Computed values

formula, functional, free-carrier plasma frequency ωp [eV]
Chevrel-phase Mo3Te4, "r2SCAN, from the optical spectrum", 0.96